Calculated properties

| Formula | Case | Functional | Minimum Y–B distance [Å] | Energy cost of deforming the sheet [eV] |
|---|---|---|---|---|
| Y single atom on free-standing 1L h-BN with a four-atom vacancy cluster (one N plus three neighbours) terminated by 6 H, one per rim atom | TS for passing through the sheet | r2SCAN+rVV10 | 2.67 | 1.94 |